Computed values

Compound & Symmetry & System & Theory & Result \\
\hline
Sr2Ni4Si3 & I-4m2 & - & r2SCAN & spin polarization near the Fermi level -11.95 %; largest on-site spin moment 0.485 Bohr magnetons \\
ScY2Ga2N5 & Imm2 & - & r2SCAN & atomic volume 14.6 Å³ per atom \\
Cu4Ru3Ta3 & P3m1 & - & MACE-MPA-0 (machine-learned potential) & atomic volume 14.6 Å³ per atom \\
Pd2Sc7Te2 & Imm2 & cell parameters taken from Sc7Ni2Te2 & r2SCAN & N(E) within ~0.4 eV of E_F 0.835 states/eV per atom \\